Calculated properties

Crystal	Space group	System	Theory	Mean nearest-neighbour distance [angstrom]	Slab thickness between the outermost nuclei [angstrom]	Shortest interatomic distance [angstrom]
rock-salt AgCl(001)	No. 225	film 11.2 angstroms in thickness	PBE	2.771	8.558	2.744
In₂CuIrSn₂(112̄0)	No. 166	film 9.0 angstroms in thickness	LDA	2.658	6.877	2.636